* La2 Rh5 Zn12 (R-3m, No. 166): r2SCAN mean Bader charge (La) 1.48 e, mean Bader charge (Rh) -0.63 e, mean Bader charge (Zn) 0.02 e
* BaRhZn3 (Imma): r2SCAN mean Bader charge (Ba) 1.27 e, mean Bader charge (Rh) -1.09 e, mean Bader charge (Zn) -0.06 e
* Sc8CoNi2 (C2/m): r2SCAN mean Bader charge (Sc) 1.20 e, mean Bader charge (Co) -3.46 e, mean Bader charge (Ni) -3.07 e
* Mn1 O2 Te1 (R-3m, No. 166): r2SCAN+U mean Bader charge (Mn) 1.62 e, mean Bader charge (Te) 0.96 e, mean Bader charge (O) -1.29 e
* Fe1 K1 N3 Np1 (P-1, No. 2): r2SCAN mean Bader charge (K) 0.82 e, mean Bader charge (Fe) 1.16 e, mean Bader charge (Np) 2.22 e, mean Bader charge (N) -1.40 e
* BaMoO4 (P21/m): r2SCAN mean Bader charge (Ba) 1.68 e, mean Bader charge (Mo) 2.69 e, mean Bader charge (O) -1.09 e
* MgTaCoIr (F-43m): r2SCAN mean Bader charge (Mg) 1.61 e, mean Bader charge (Ta) 1.28 e, mean Bader charge (Co) -0.56 e, mean Bader charge (Ir) -2.32 e
* Al1 Ca1 O5 Pa1 (C2/c, No. 15): r2SCAN mean Bader charge (Ca) 1.65 e, mean Bader charge (Al) 2.56 e, mean Bader charge (Pa) 3.00 e, mean Bader charge (O) -1.44 e